Computed values

| compound | space group | method | result |
|---|---|---|---|
| Cu2Au8Zn3 | Cmmm | DFT-r2SCAN | density of states at the Fermi level 0.25 per eV per atom |
| K3NaCr2Br9 | P-3m1 | r2SCAN+U+rVV10 | effective density of states at the valence band edge at 300 K 1.8e+20 per cm³; splitting between the top valence band and the next same-spin band 1.15 eV; energy spacing ΔE between the α- and β-spin valence-band tops 1.21 eV |